First-principles data

At the ωB97M-V/SMD//B3LYP-D4 level, the aqueous cleavage of the Mo-O bond of MoO2(OH)-OMoO2OH (a cluster model of MoO3) by NH2OH (by its O) (3 further explicit waters, etchant at 1 mol/L, a path on which the metal first binds the new group) (remark: this method missed its lab check; includes the metal's uptake of water; the metal may hold too few waters; forms with a further bridge, which can be much lower, were left out) shows an Eel(intermediate) − Eel(separated reactants) with the bond intact and a new non-H2O ligand on the metal of -117.2 kJ mol⁻¹, an electronic energy of TS2 (Mo-O bond cleavage) relative to the separated reactants of -72.9 kJ mol⁻¹ and a relative electronic energy of the product complex (separated reactants set to zero) of -91.3 kJ mol⁻¹.